Calculated properties

Q: What does rev-vdW-DF2 give for the band of the antisymmetric N-H stretch of NH2 bonded to Si (2 modes per cell) at the reacting site after the step N-H* + HfCl4 → N-HfCl3* + HCl on α-cristobalite SiO2(101) with 4.9 NH2 per nm² (1.6 nm² cell) (remark: such values missed their lab check in r2SCAN+rVV10; one of several forms of this termination; the product may have lower forms)?
A: The harmonic wavenumber (intensity-weighted mean) is 3452 cm-1.